Computed values

According to DD-PBE0 on HSE06 geometries, the complex formed by a Cl atom occupying an O lattice site and a vacancy on the Al sublattice in alpha-Al2O3 (charge +1, spin 1/2, about C1 symmetry, nucleus: Al with 6 O at 1.82 to 2.01 Å, 1.88 Å from the atom with the most spin) (remark: the ground state is unsure) has a quadrupole coupling constant CQ(²⁷Al) of -2.80 MHz and a spin density integrated over the atom's Voronoi cell of -0.002 electrons.
At the DD-PBE0 on HSE06 geometries level, a Cl atom occupying a N lattice site in w-AlN (charge +1, spin 1/2, about Cs symmetry, nucleus: Al with 4 N at 1.86 to 1.90 Å, 4.91 Å from the atom with the most spin, mean of 2 alike) shows a quadrupole coupling constant CQ(²⁷Al) of 2.51 MHz and a spin density integrated over the atom's Voronoi cell of 0.010 electrons.